net process consuming one W(CO)₆(g) and 18/5 CH₃CH(CH₃)OH(g) and releasing 24/5 CH₃C(CH₃)O(g) and 12/5 CO₂(g) per atom of solid W deposited / RPBE//rev-vdW-DF2 (remark: this method missed its lab check, putting depositions too far uphill) / electronic reaction energy: -1.12 eV / reaction free energy with each gas at 1 bar (200 °C): -3.22 eV / reaction free energy with each gas at 1 bar (300 °C): -3.61 eV / reaction free energy with each gas at 1 bar (400 °C): -4.00 eV
the reaction Ir(acac)3(g) + 3/4 B2H6(g) → Ir(s) + 3/2 BH2OC(CH3)(CHC(CH3)(O))(g) + 3 C2H4(g) + 3/2 CO2(g), acac: acetylacetonate / r2SCAN+rVV10//rev-vdW-DF2 (remark: this method missed its lab check, putting depositions too far uphill) / electronic reaction energy: 0.01 eV / reaction free energy with each gas at 1 bar (200 °C): -3.50 eV / reaction free energy with each gas at 1 bar (300 °C): -4.17 eV / reaction free energy with each gas at 1 bar (400 °C): -4.84 eV